Computed values

* 3C-SiC, Ru_Si, 3C polytype, charge +1, spin 1/2, about D2d symmetry, nucleus: Si with 4 C at 1.88 to 1.90 Å, 3.12 Å from the atom with the most spin, mean of 8 alike: HSE net spin on the atom (in its Voronoi cell) 0.005 electrons, net s spin on the atom (in its PAW sphere) 0.001 electrons, net p spin on the atom (in its PAW sphere) 0.003 electrons
* m-HfO2, nearest-neighbor Lu_Hf–Ta_Hf pair, charge -1, spin 1/2, about C1 symmetry, nucleus: Hf with 7 O at 2.06 to 2.25 Å, 3.43 Å from the atom with the most spin: HSE net spin on the atom (in its Voronoi cell) 0.008 electrons, net d spin on the atom (in its PAW sphere) 0.007 electrons